At the RPBE on rescaled r2SCAN geometries level, a freestanding (101̄0) thin film (t = 1.41 nm) of Ru [P6₃/mmc] (thickness 12 atomic layers, two Ru-terminated surfaces, each cut 0.78 Å above the underlying layer, T = 300 K, I ∥ [12̄10]) (remark: not checked against measurements; functionals differ widely on its moments) shows a ballistic conductance per unit width G/W of 24.6 G₀/nm, a conductance per unit cross-section in the ballistic limit of 1.34 ×10¹⁵ S/m², a ballistic conductance per unit area relative to bulk of 0.936, a fraction of bulk conductivity at the same constant scattering time of 0.697 and a ratio of majority-spin to total ballistic conductance of 52 %.
According to PBEsol + non-self-consistent spin-orbit coupling on rescaled r2SCAN geometries, a freestanding (001) thin film (t = 0.4 nm) of Mo₂N [I4₁/amd] (6 atomic layers, 300 K, current along the more conductive in-plane <100> axis) (remark: not checked against measurements) has a ballistic conductance per unit width G/W of 5.10 G₀/nm, a conductance per unit cross-section in the ballistic limit of 1.00 ×10¹⁵ S/m², a ballistic conductance per unit area relative to bulk of 1.07 and a fraction of bulk conductivity at the same constant scattering time of 1.46.
According to r²SCAN, a freestanding (010) thin film (t = 0.41 nm) of TiSi₂ [Fddd] (6-atomic-layer slab, Si termination on both sides, each truncated 0.72 Å above the underlying Ti layer, current in the [100] direction at 300 K, axes chosen so that a < b < c) (remark: not checked against measurements; partly reconstructed from the ideal cut; very sensitive to the Fermi level) has a ballistic conductance per unit width G/W of 1.13 G₀/nm, a conductance per unit cross-section in the ballistic limit of 0.213 ×10¹⁵ S/m², a ballistic conductance per unit area relative to bulk of 0.318 and a fraction of bulk conductivity at the same constant scattering time of 0.101.
According to RPBE on rescaled r2SCAN geometries, a freestanding (0001) thin film (t = 1.73 nm) of Os [P6₃/mmc] (8 atomic layers thick, [112̄0] transport direction, T = 300 K) (remark: not checked against measurements) has a ballistic conductance per unit width G/W of 29.6 G₀/nm, a conductance per unit cross-section in the ballistic limit of 1.32 ×10¹⁵ S/m², a ballistic conductance per unit area relative to bulk of 1.13 and a fraction of bulk conductivity at the same constant scattering time of 1.00.
At the GGA-PBEsol level, a freestanding (111) thin film (t = 4.98 nm) of Pt [Fm3̄m] (22 atomic layers thick, [12̄1] transport direction, T = 300 K) (remark: not checked against measurements) shows a ballistic conductance per unit width G/W of 115 G₀/nm, a conductance per unit cross-section in the ballistic limit of 1.80 ×10¹⁵ S/m², a ballistic conductance per unit area relative to bulk of 0.831 and a fraction of bulk conductivity at the same constant scattering time of 0.721.
According to PBEsol on rescaled r2SCAN geometries, a freestanding (110) thin film (t = 1.13 nm) of MoSi₂ [I4/mmm] (5 atomic layers thick, top surface covered by an ordered fluorine overlayer at 5.6 atoms nm⁻², T = 300 K, current ∥ [11̄0]) (remark: not checked against measurements) has a ballistic Landauer conductance per unit width at μ − EF = -0.2 eV of 6.89 G₀/nm, a ballistic Landauer conductance per unit width at μ − EF = -0.1 eV of 4.75 G₀/nm, a ballistic Landauer conductance per unit width at μ − EF = +0.1 eV of 4.31 G₀/nm and a ballistic Landauer conductance per unit width at μ − EF = +0.2 eV of 5.18 G₀/nm.
At the PBEsol + non-self-consistent spin-orbit coupling on rescaled r2SCAN geometries level, a freestanding (111) thin film (t = 1.78 nm) of Ir [Fm3̄m] (8 atomic layers thick, top surface covered by an ordered fluorine overlayer at 7.8 atoms nm⁻², T = 300 K, current ∥ [12̄1]) (remark: not checked against measurements) shows a ballistic Landauer conductance per unit width at μ − EF = -0.2 eV of 33.7 G₀/nm, a ballistic Landauer conductance per unit width at μ − EF = -0.1 eV of 33.3 G₀/nm, a ballistic Landauer conductance per unit width at μ − EF = +0.1 eV of 32.0 G₀/nm and a ballistic Landauer conductance per unit width at μ − EF = +0.2 eV of 30.8 G₀/nm.
At the RPBE on rescaled r2SCAN geometries level, a free-standing 2.23 nm thick (110) film of NiAl [Pm-3m] (11 atomic layers, 300 K, current along [1-10]) (remark: not checked against measurements) shows a ballistic Landauer conductance per unit width at μ − EF = -0.2 eV of 25.1 G₀/nm, a ballistic Landauer conductance per unit width at μ − EF = -0.1 eV of 26.5 G₀/nm, a ballistic Landauer conductance per unit width at μ − EF = +0.1 eV of 26.4 G₀/nm and a ballistic Landauer conductance per unit width at μ − EF = +0.2 eV of 26.0 G₀/nm.